First-principles data

Compound & System & Method & Greatest force pulling the H back [eV/Å] & Rise of the H at the greatest force [Å] & Angle of its flight from the normal (as the H comes clear) [degrees] & Kinetic energy of its lateral motion (as the H comes clear) [eV] & Kinetic energy of the slab (as the H comes clear) [eV] & Largest displacement in the slab (as the H comes clear) [Å] \\
\hline
Si(110), with one H on each top Si atom, then modified (added HF: 2.4 per nm²) & recoil ejection of H from the surface, kick along the outward normal to the H atom, which has 1 H-Si bond to the surface and lies 0.70 Å below the highest atom, 1.25 nm² cell at 0 K, one trajectory after a recoil of 3.897 eV & r²SCAN molecular dynamics & 2.92 & 0.62 & 33 & 0.08 & 0.04 & 0.08 \\